With r2SCAN+D3(BJ), we obtain for the (001) surface of LaPdGe2 (Cmcm) (6.6 Å film) a density of states within about 0.2 eV of the Fermi level of 0.773 states/eV per atom.
With r²SCAN, we obtain for a (10-10)-oriented Fe<sub>2</sub>CoNi<sub>3</sub> surface (P-3m1, trigonal) (8.5 Å film) a density of states within about 0.2 eV of the Fermi level of 0.964 states/eV per atom, a spin polarisation near the Fermi level of -73.04 % and a largest spin moment on one atom of 3.063 μB.